Si(111) slab with every first-layer Si terminated by a single CH₃, F atom (bonded to Si of the surface) of reacted F2 (split into CH3F (with CH3 from the slab, with no bond to the surface) and F (on Si)), adsorbate coverage of 0.87 per nm²; r2SCAN on r2SCAN+rVV10 geometries (remark: other products may be lower); Bader charge of F (ground state): -0.88 e; Bader charge of F (with the core hole, counting its charge): -0.08 e; adsorbate's gain of Bader electrons with the core hole (which overstates the charge transfer): 0.20
excess fluorine atom in a-TaC, single-cell value, site of lowest energy, neighbors Ta (2.08 Å), Ta (2.34 Å), Ta (2.40 Å); r2SCAN meta-GGA (remark: a most stable site has a host atom moved to another place, and a lower one may have been missed; a learned potential made the glass); Bader charge of F: -0.80 e; rough partial volume of F: -0.4 Å³; largest displacement of a host atom (one of Ta): 4.83 Å
β-Ga2O3 (space group C2/m), F on O's site next to Mg on Ga's site, charge 0, on the O site with 3 Ga at 1.84 to 1.94 Å and the Ga site with 6 O at 1.94 to 2.07 Å, atom: F with 2 Ga at 1.91 to 2.17 Å and 1 Mg at 2.11 Å, part of the defect; r2SCAN meta-GGA; Bader charge of F (ground state): -0.81 e
RuAl (space group No. 221), F occupying an off-center position inside the Ru vacancy, CsCl prototype, 108 atoms in the defect-free supercell; r2SCAN meta-GGA; Bader charge of F: -0.94 e; shortest F-Al distance: 1.96 Å; displacement of F off the lattice site: 0.96 Å; coordination number of F: 2; relaxation volume: 2.7 Å³; lowest principal value of the elastic dipole tensor: 2.5 eV
pristine monoclinic HfO₂(1̄11), F atom (bonded to Si; F-Si 1.58 Å) of intact adsorbed SiF4, adsorbate coverage of 0.76 per nm²; r2SCAN on r2SCAN+rVV10 geometries (remark: at best metastable, as a reacted form is lower); Bader charge of F (ground state): -0.82 e; Bader charge of F (with the core hole, counting its charge): 0.01 e; adsorbate's gain of Bader electrons with the core hole (which overstates the charge transfer): 0.15
surface-hydroxylated anatase TiO₂(001) (4.7 OH_t/nm²), F atom (bonded to Hf) of intact adsorbed HfF4, adsorbate coverage of 0.78 per nm²; r2SCAN on r2SCAN+rVV10 geometries (remark: the real surface's full reconstruction is left out); Bader charge of F (ground state): -0.68 e; Bader charge of F (with the core hole, counting its charge): 0.06 e; adsorbate's gain of Bader electrons with the core hole (which overstates the charge transfer): 0.31
excess fluorine atom in a-Ta₇₅Si₂₅, in one cell, at the highest saddle of the easiest endless path, with nearby atoms Ta 2.08, Ta 2.11, Ta 2.16, Ta 2.63 Å away; r2SCAN meta-GGA (remark: a learned potential made the glass); Bader charge of F: -0.86 e; rough partial volume of F: 8.7 Å³; largest displacement of a host atom (one of Ta): 0.40 Å
diamond-cubic Ge (space group Fd-3m), S on Ge's site next to interstitial F, at the measured lattice, charge +1, atom: F with 1 Ge at 1.90 Å, part of the defect; r2SCAN meta-GGA; Bader charge of F (ground state): -0.81 e
Zr (space group P63/mmc), interstitial F, most stable site, F next to 6 Zr; r2SCAN meta-GGA; Bader charge of F: -0.91 e; Bader volume of F: 9.4 Å³
4H-SiC, defect pair of vanadium incorporated on the silicon sublattice and interstitial fluorine, 4H polytype, charge 0, on the Si site with 4 C at 1.89 to 1.90 Å, atom: F with 2 Si at 1.88 Å, 1 V at 1.90 Å and 6 C at 2.26 to 2.31 Å, part of the defect; r2SCAN meta-GGA; Bader charge of F (ground state): -0.89 e
alpha-quartz GeO2 (space group P3121), F on O's site next to a vacancy of O, charge +1, atom: F with 1 Ge at 1.74 Å, part of the defect; r2SCAN meta-GGA; Bader charge of F (ground state): -0.72 e
NH-terminated TiN(111) (1 ML of NH on the sites of the next N layer), F atom (bonded to Ti of the surface; one of 2 alike) of reacted ClF3 (split into ClF2 (on Ti) and F (on Ti)), adsorbate coverage of 1.08 per nm²; r2SCAN on r2SCAN+rVV10 geometries (remark: an idealized termination; other products may be lower); Bader charge of F (ground state): -0.67 e; Bader charge of F (with the core hole, counting its charge): 0.02 e; adsorbate's gain of Bader electrons with the core hole (which overstates the charge transfer): 0.41; range of the initial-state F 1s shifts over the like atoms (highest less lowest): 0.09 eV